Calculated properties

* amorphous InGaZnO4, O atom (neighbours Ga at 1.86 Å (which has 4 O), Zn at 1.95 Å (4 O), In at 2.13 Å (6 O); 1.99 Å from the defect) at an O vacancy (charge +2; the missing O was bonded to 2 Ga and 1 Zn; nearest metals Ga at 2.1 Å, Zn at 2.2 Å, Ga at 2.6 Å, Zn at 3.0 Å and In at 3.2 Å): DFT (r2SCAN) (remark: such values missed their lab check; a learned potential made the glass) ¹⁷O quadrupolar coupling constant C_Q 6.11 MHz, electric-field-gradient (EFG) asymmetry η 0.21